Compound	Symmetry	System	Method	Calculated band gap [eV]
NaO2Cl	C2/c	+0.5% uniaxial strain along [001]	DD-RSH-CAM	7.3